Crystal & Symmetry & System & Functional & Remark & Surface energy [J/m²] \\
\hline
(010)-oriented La27Pt17Sn surface & P1 & - & DFT (r2SCAN) & - & 0.81 \\
(110)-oriented Sc3GaN surface & Pm-3m & - & r2SCAN+rVV10 & - & 2.00 \\
HgAu2SnSe3S & Cm & (111) surface & r2SCAN+rVV10 & may be polar & 0.33 \\
Nb3Ru5B2 & P4/mbm & (101) surface & DFT (r2SCAN) & - & 3.21 \\
Ni2O(PO4) & I41/amd & (112) surface & DFT (r2SCAN) & - & 1.19 \\
ZnInON & P3m1 & (01-11) surface & r2SCAN+rVV10 & may be polar & 1.71 \\
Ta5W4 & I4/mmm & (110) surface & DFT (r2SCAN) & - & 2.98 \\
Pd3AuGa4 & R3 & (10-11) surface & DFT (r2SCAN) & - & 1.02 \\